DFT results

At the DFT (PBEsol) level, TaWO4 in Cmmm shows a formation energy per atom of -2.3 eV/atom. At the DFT (PBEsol) level, PbSn2SeTe2 in P3m1 shows a formation energy per atom of -0.4 eV/atom. At the DFT (PBEsol) level, Ba2FeNbO6 in P4/mmm (remark: not the ground state) shows a formation energy per atom of -2.6 eV/atom. At the r²SCAN+rVV10 level, FeBiLaScO6 in R3 (remark: not the ground state) shows a formation energy per atom of -2.7 eV/atom.